Simulation summary

YbZnSn, film, in (112̄0) orientation,, thickness ~9 Å, In replacing the outermost Sn atoms
functional: r2SCAN
vacuum work function: 3.98 eV

Cu₂NiAsS₄(100) [I4̄2m, tetragonal], 7.8 Å thick
functional: PBEsol
vacuum work function: 5.10 eV

lacunar spinel Ti₄GaS₈(001), 14.8 Å thick
functional: LDA
vacuum work function: 5.07 eV

YScIrZn [F-43m], (110) surface, 4.7 Å film
functional: r2SCAN+SOC
vacuum work function: 3.11 eV

HfZrN(112̄0) [P3m1, trigonal], 14.5 Å thick
functional: BLYP
vacuum work function: 2.80 eV

NbMo [Pm-3m], (110) surface, 9.0 Å film
functional: PBEsol
vacuum work function: 4.51 eV

TaVN(112̄0) [P3m1, trigonal], 6.0 Å thick
functional: PBEsol
vacuum work function: 3.72 eV

Fe₆Co(112̄0) [R3̄, rhombohedral], 5.2 Å thick
functional: LDA
vacuum work function: 4.36 eV

Ba3IrO7 [P4/mbm], (100) surface, 3.9 Å film
functional: r2SCAN
vacuum work function: 4.62 eV

MgZrPd2, (110) film, about 9 Å thick, with Ga for the outermost Mg
functional: MS1
vacuum work function: 3.92 eV

Ti₆WIr₅(010) [Cmmm, orthorhombic], 19.3 Å thick
functional: r2SCAN+D3(BJ)-ATM+SOC
vacuum work function: 4.53 eV

ScAlGe, (100) film, about 8 Å thick (on the ordered crystal's own axes), with In for the outermost Al
functional: r2SCAN
vacuum work function: 3.20 eV

YAgSi(001) [Pnma, orthorhombic], 11.9 Å thick
functional: WC
vacuum work function: 2.97 eV

Te(110) [Pm3̄m, cubic], 8.9 Å thick
functional: WC
remark: doubtful
vacuum work function: 4.84 eV
measured: Te (A8, P3121): work function = 4.76 eV (photoelectric)

Bi3SeS3 [P21/m], (010) surface, 3.8 Å film
functional: HSE06
vacuum work function: 4.57 eV

MgZn3O4 [Cmcm], (100) surface, 7.8 Å film
functional: vdW-DF2
vacuum work function: 6.39 eV

Pt2AgGa2 [P4/mbm], (100) surface, 7.4 Å film
functional: r2SCAN
remark: doubtful
vacuum work function: 4.88 eV

PtAg2Cu3 [Pmmm], (110) surface, 6.6 Å film
functional: HSE06
vacuum work function: 4.68 eV

SrTl₃(111) [Pm3̄m, cubic], 16.9 Å thick
functional: PBEsol
remark: doubtful: the cells may differ in a second way, such as a distortion that only some of them made, so their differences needn't come from the stated change
vacuum work function: 3.19 eV

Pt₃Pd₂(110) [I4/mmm, tetragonal], 5.8 Å thick
functional: HSEsol
vacuum work function: 5.62 eV

Ba₃Ag₄Sn₂(010) [C2/m, monoclinic], 9.6 Å thick
functional: HSE06
vacuum work function: 3.25 eV

Fe₄Pd₄Ni₅(100) [I4/m, tetragonal], 14.0 Å thick
functional: AM05
vacuum work function: 4.29 eV

AgCuNiSn(010) [P2₁/m, monoclinic], 4.3 Å thick
functional: r2SCAN
vacuum work function: 4.37 eV

YAuCuSi2 [I-4m2], (100) surface, 8.1 Å film
functional: PBEsol
vacuum work function: 4.16 eV